Computed values

crystal	system	functional	remark	segregation energy at the most stable site, relative to a substitutional site in bulk Ta (negative = favorable segregation) [eV]
Cu at the Σ5 (310)[001] symmetric tilt grain boundary in bcc Ta	one solute atom per 1.04 nm²	r²SCAN	this method missed its lab check	-0.81